r2SCAN+U gives monazite lanthanum chromate(V) (at 600 K) a constant-volume heat capacity of 2.78 MJ/(m³ K).